Task: estimate the ωB97X-D3(BJ) result for gaseous AlF2(NH2)⁺ (doublet, cation of: amidodifluoroaluminium).
Answer: zero-point energy 0.814 eV, lowest vibrational frequency in the harmonic approximation 144 cm⁻¹ and max. harmonic vib. freq. 3518 cm⁻¹